Calculated properties

Q: What does ωB97X-D3(BJ) give for the transition state of the gas-phase ligand exchange Sc(Me-amd)Cp2 + SiH2Cl2 → ScCp2Cl + SiH2ClN(C(CH3)(NCH3))(CH3) (singlet path, step 1 of 2; Me-amd: N,N'-dimethylacetamidinate)?
A: The Si–N distance (bond formed in the reaction) is 1.86 Å and the bond order (Mayer) of the Si–N bond formed on going from reactants to products is 0.80.

Q: What does G0W0@ωB97X-D3(BJ)//ωB97X-D3(BJ) give for gaseous CuCp(N2) (name: (cyclopentadienyl)(dinitrogen)copper) (remark: not checked against measurements)?
A: The electron binding energy of occupied level 1, numbered downward from the highest with degenerate levels taken together is 7.7 eV, the electron binding energy of occupied level 2, numbered downward from the highest with degenerate levels taken together is 9.8 eV, the electron binding energy of occupied level 3, numbered downward from the highest with degenerate levels taken together is 10.1 eV, the electron binding energy of occupied level 4, numbered downward from the highest with degenerate levels taken together is 10.5 eV, the electron binding energy of occupied level 5, numbered downward from the highest with degenerate levels taken together is 12.7 eV and the electron binding energy of occupied level 6, numbered downward from the highest with degenerate levels taken together is 13.0 eV.

Q: What does B3LYP-D4/C-PCM with no outer waters give for aqueous [Mn(C3H3O4)(H2O)4]⁺ (octahedral, sextet, ligand bound by 2 carboxyl O, protonated at carboxyl O; ligand, in any protonation state: malonate)?
A: The d(O–H) of the most positively charged hydrogen is 0.978 Å, the zero-point vibrational energy is 423.7 kJ/mol and the coordination number of manganese is 6.

Q: What does r2SCAN+rVV10//rev-vdW-DF2 give for Ir(C2H4)2(acac) adsorbed on Ir(111) precovered with 7.4 Si per nm² (1.61 nm² cell, acac: acetylacetonate) (remark: the same calculation in rev-vdW-DF2 missed its lab check on clean surfaces)?
A: The adsorption energy E_ads (negative = bound) is -3.87 eV.

Task: estimate the r2SCAN on HSE06 geometries result for Hf on Al's site next to interstitial H in alpha-Al2O3 (R-3c) (charge -1, spin 1/2, about C1 symmetry, nucleus: Al with 6 O at 1.83 to 1.98 Å, 3.66 Å from the atom with the most spin).
Answer: e²qQ/h of ²⁷Al -3.07 MHz and Voronoi atomic spin population ρ 0.004 electrons

Task: estimate the HSE06 on r2SCAN geometries result for an O atom (bonded to 2 In and 1 Zn; 3.29 Å from the defect) at interstitial H (charge -1; as H on metal; nearest metals In at 1.8 Å, In at 2.7 Å, Zn at 2.9 Å, In at 2.9 Å and Zn at 3.5 Å) in a-InZnO (In:Zn = 1:1) (remark: such values missed their lab check; a learned potential made the glass; the structure isn't a minimum in HSE06; usually not the lowest form at this charge).
Answer: electric quadrupole coupling constant C_Q of the O-17 nucleus 5.69 MHz

Task: estimate the rev-vdW-DF2 result for the reaction H2O* → OH* + H* on Rh(211) precovered with 1.7 (Cp) per nm² (1.78 nm² cell) (remark: this method missed its lab check on clean surfaces' barriers; the search may have missed a lower arrangement of the layer; the clean surface's cell may differ in width).
Answer: transition-state energy relative to that on the clean surface, both referenced to the gas phase 0.08 eV

Q: What does HSE06 hybrid DFT give for an O self-interstitial adjacent to Nb replacing Hf in monoclinic HfO2 (charge 0, spin 1/2, about C1 symmetry, nucleus: Hf with 8 O at 2.06 to 2.34 Å, 2.11 Å from the atom with the most spin) (remark: this charge is never the stable one)?
A: The Voronoi atomic spin population ρ is -0.015 electrons, the s contribution to the site's PAW-sphere spin magnetisation is -0.001 electrons, the p contribution to the site's PAW-sphere spin magnetisation is -0.001 electrons and the Nd↑ − Nd↓ in the atom's PAW sphere is -0.015 electrons.

Q: What does transition-state theory on RPBE with r2SCAN+rVV10's prefactor give for a lone Mn ad-atom on Zn(0001) (remark: the same calculation in r2SCAN+rVV10 missed its lab check on barriers; the search for paths was incomplete; a saddle lies slightly off the traced path; functionals disagree on its spin)?
A: The hopping rate per path in the easiest direction at 25 °C is 2e+10 s⁻¹ and the hopping rate per path in the easiest direction at 100 °C is 4.9e+10 s⁻¹.

Task: estimate the ωB97M-V//r2SCAN+rVV10 with a CCSD(T) cluster correction result for the ligand transfer F* + Zn(CH3)2 → CH3* + ZnF(CH3), which hands CH3 to a top Si atom (originally bonded to 3 O and 1 F) on a-SiO2 surface, F surface density 4.1 nm⁻² (1.45 nm² supercell) (remark: r2SCAN+rVV10 missed its lab check on barriers; one patch of a glass that a learned potential made; the surface is metastable, as it has a lower form).
Answer: energy barrier from the adsorbed state 1.56 eV, ETS relative to the separated reactants 1.16 eV, reverse barrier height referenced to the adsorbed products 1.24 eV and overall barrier including desorption (largest rise from any state to a later one) 1.56 eV

Task: estimate the binary-encounter-Bethe (BEB) theory on Hartree-Fock orbitals with an ωB97M-V threshold result for gaseous Al(dmae) (name: (2-dimethylaminoethoxo)aluminium) (remark: this method missed its lab check).
Answer: peak value of the total electron ionisation cross-section Q_ion 16.8 Å²

Q: What does HISS give for H interstitial in an amorphous In-Ti mixed oxide (In:Ti = 5:1 by moles of metal) (155-atom model no. 1) (remark: a learned potential made the glass; the activation energy is too high, to judge by measurements on In-Ga-Zn oxides; the highest saddle's energy is only estimated)?
A: The Em (long-range, from the deepest site), q = +1 is 1.67 eV.

Q: What does scalar-relativistic PBE0 give for an isolated neutral Hf–Tl atom pair (for the lowest-energy unrestricted determinant found) (remark: unlike r2SCAN's)?
A: The 2M_S at R = 1.6 Å is 1.

Q: What does HSE06 hybrid DFT give for an O vacancy near the interface of SiO2 on strain-relaxed Si0.25Ge0.75(001) (0.1 Å into the Si0.25Ge0.75 from interface 1, total charge 0, reaction: Si-Si + H2 → Si-H + H-Si) (remark: one path at one site in one model; may include a change elsewhere in the stack; the reactants have a lower arrangement; not checked against measurements)?
A: The activation energy of the forward reaction is 2.18 eV and the energy change of the reaction (products minus reactants) is 0.09 eV.

Task: estimate the rev-vdW-DF2 result for Al(CH3)2Cl/Al-terminated θ-CuAl2(001) with 2.2 dmap nm⁻² preadsorbed (1.83 nm² cell, dmap: 1-dimethylamino-2-propoxide) (remark: this method missed its lab check on clean surfaces; the surface itself rearranges).
Answer: adsorption energy E_ads (negative = bound) -1.34 eV

Task: estimate the HSE06 ΔSCF on r2SCAN+rVV10 geometries result for a surface Ga atom (bonded to H and 3 O; 0.1 Å above the adsorbate-free surface's top heavy atom) beside reacted Si2H6 (split into H5Si2 (on O) and H (on Ga)) on adsorbate-free β-Ga2O3(010) (0.73 nm⁻² coverage) (remark: its lab check passed, but had no case like this; the surface is metastable, as it has a lower form; other products may be lower).
Answer: Ga 2p3/2 relative binding energy (substrate line set to zero) 0.07 eV

Q: What does HSE06 hybrid DFT give for the Si vacancy adjacent to Ge replacing Si in 4H-SiC (hh configuration (hexagonal Si site + hexagonal Si site), total magnetic moment 2 μB for q = 0 and 3 μB for q = -1, metastable configuration for q = 0) (remark: the same atoms are lower as another defect; may be a broken-symmetry spin state; the pair isn't bound at some charges; such values missed their lab check)?
A: The 0 K emission peak width (FWHM) for capture of a CBM electron by the 0 charge state is 0.32 eV and the full width at half maximum of the emission band at 0 K for hole capture at charge -1 is 0.32 eV.

Task: estimate the LAK on r2SCAN geometries result for an O atom (bonded to 3 In and 1 Zn; 3.28 Å from the defect) at interstitial H (charge +1; as a hydroxyl; nearest metals Zn at 2.4 Å, In at 2.6 Å, In at 2.7 Å, In at 2.7 Å and Zn at 3.0 Å) in a-InZnO (In:Zn = 2:1) (remark: such values missed their lab check; a learned potential made the glass; includes a lasting rearrangement of the glass).
Answer: electric quadrupole coupling constant C_Q of the O-17 nucleus 2.52 MHz

Task: estimate the r2SCAN meta-GGA result for an O atom (bonded to 1 In and 2 Ga; 3.68 Å from the defect) at interstitial H (charge -1; as a hydroxyl; nearest metals Ga at 2.3 Å, Ga at 2.6 Å, In at 2.7 Å, Ga at 2.8 Å and Ga at 3.1 Å) in a-InGaO (In:Ga = 1:5) (remark: not checked against measurements; a learned potential made the glass; metals trap two of the electrons, and in HSE06 such forms are almost never as stable as charge +1; without the cell's charged background, about 0.2 eV higher per unit of positive charge; with the core hole its sign may differ).
Answer: O 1s binding energy shift in the initial-state approximation, relative to the O mean in the pristine film 0.50 eV and initial-state O 1s core-level binding energy shift relative to the same atom in the defect-free structure 0.24 eV

Task: estimate the r2SCAN+rVV10 result for a neutral Bi atom on Si's site in clean Si(001) (2×1) with two atomic layers of Ge on top (2.36 nm² supercell) (remark: this method missed its lab check; may include the trapping of the dopant's carrier; the reference's carrier lies at the surface, so it depends on that one's depth).
Answer: segregation energy from layer 9 to layer 3 (between dimer rows), negative if favorable -0.59 eV, layer-9-to-layer-4 segregation energy, inter-row position, negative values favour segregation -0.37 eV, segregation energy from the ninth to the fourth atomic layer (under a dimer row), negative if favourable -0.25 eV and energy change on moving the atom from the ninth to the sixth layer -0.17 eV

Task: estimate the G0W0@ωB97X-D3(BJ)//ωB97X-D3(BJ) result for gaseous Pt(CO)2(thf) (name: dicarbonyl(tetrahydrofuran)platinum) (remark: not checked against measurements).
Answer: electron binding energy of occupied level 7, numbered downward from the highest with degenerate levels taken together 12.6 eV, electron binding energy of occupied level 8, numbered downward from the highest with degenerate levels taken together 13.0 eV, electron binding energy of occupied level 9, numbered downward from the highest with degenerate levels taken together 13.2 eV, electron binding energy of occupied level 10, numbered downward from the highest with degenerate levels taken together 14.6 eV, electron binding energy of occupied level 11, numbered downward from the highest with degenerate levels taken together 14.9 eV and electron binding energy of occupied level 12, numbered downward from the highest with degenerate levels taken together 15.1 eV

Q: What does r2SCAN with HSE06 band edges give for K replacing Ga in luzonite Ga0.75Al0.25As (ordered alloy, under the most favorable growth conditions for the defect, Δμ_K = -1.08 eV and Δμ_Ga = -0.71 eV relative to the elemental phases) (remark: not converged with the cell's size; not checked against measurements)?
A: The defect formation energy at the valence band maximum (q = +3) is 4.55 eV, the defect formation energy at the valence band maximum (q = +2) is 3.90 eV, the defect formation energy at the valence band maximum (q = +1) is 3.58 eV, the defect formation energy at the valence band maximum (q = 0) is 3.76 eV, the defect formation energy at the valence band maximum (q = -1) is 4.34 eV and the defect formation energy at the valence band maximum (q = -2) is 5.21 eV.

Q: What does r2SCAN meta-GGA give for an ordered alloy with gallium at a site fraction x = 1/16 on the tungsten sublattice of W (Im-3m) (W15Ga (Pm-3m), neutral cell, [100] uniaxial tension with lateral and shear stresses relaxed)?
A: The transverse strain ε_[010] under an applied tensile strain of 15% is -4.8 % and the transverse strain ε_[010] under an applied tensile strain of 17.5% is -5.8 %.

Q: What does rev-vdW-DF2//r2SCAN+rVV10 give for the etch step (*Si)2(*SiF)SiF → the surface without it + SiF2(g) (SiF2 leaving, with its neighbour's F; doped with P; P in place of a subsurface Si, two bonds from the site) on Si(100)-(2×1), with one F on each dimer atom (1.18 nm² cell) (remark: r2SCAN+rVV10 missed its lab check on barriers; a state is metallic, and so sensitive to the k-mesh; for the first to leave a perfect terrace; for very heavy doping, and the dopant's effect is uncertain by about 0.1 eV; the saddle may be that of another motion)?
A: The activation barrier is 3.28 eV, the Ea,rev (from an intermediate) is 0.85 eV and the overall energy barrier (largest increase from any state to a subsequent one, including desorption) is 3.62 eV.